* tetragonal Fe$_2$Co$_3$Ni$_3$ (space group P4mm), uniaxial [110] strain of -2.25%: vdW-DF-cx density of states within about 0.2 eV of the Fermi level 0.849 states/eV per atom, spin polarisation near the Fermi level -49.00 %, largest spin moment on one atom 2.679 μB
* CuAlTe$_2$ (copper aluminium ditelluride), atomically thin sheet, uniaxial ΔL/L$_0$ = +6% along the in-plane direction orthogonal to a shortest lattice vector: GLLB-SC (remark: doubtful) hole mass (harmonic mean over directions) 0.376 m_e
* orthorhombic InGa$_2$PAs$_2$ (space group Imm2): HSE06@PBE calculated band gap 1.2 eV
* trigonal ScGe$_2$SbTe$_5$ (space group P3m1), at a pressure of 4 GPa: LDA (remark: doubtful: the gap is so narrow that the bands may be crossed or inverted) calculated smallest direct gap 0.220 eV